{"formula": "the gas-phase dissociative electron attachment e⁻ + LaCp3 → LaCp2 + Cp⁻", "xc": "B2GP-PLYP-D3(BJ)//ωB97X-D3(BJ)", "remark": "not checked against measurements", "thermochemical threshold at 0 K [eV]": 2.59}
{"formula": "dissociative attachment of a free electron to TaCl4 (gas phase, products TaCl3⁻ and Cl)", "xc": "PBE0-D3(BJ)//ωB97X-D3(BJ)", "remark": "not checked against measurements; a ground state's spin is unsure", "thermochemical threshold at 0 K [eV]": 2.99}
{"formula": "Cl-atom loss on electron ionization of gaseous CrOCl3 (products: CrOCl2⁺ + Cl + 2 e⁻)", "xc": "B2GP-PLYP-D3(BJ)//ωB97X-D3(BJ)", "remark": "not checked against measurements; spin-contaminated", "thermochemical threshold at 0 K [eV]": 12.66}
{"formula": "O⁻ formation from gas-phase NbO by electron attachment with loss of atomic Nb", "xc": "B2GP-PLYP-D3(BJ)//ωB97X-D3(BJ)", "remark": "not checked against measurements", "thermochemical threshold at 0 K [eV]": 6.42}